First-principles data

According to r2SCAN+rVV10, YbIn2 (space group P63/mmc) has a modulus of rigidity (G) of 35 GPa and an elastic modulus of 86 GPa.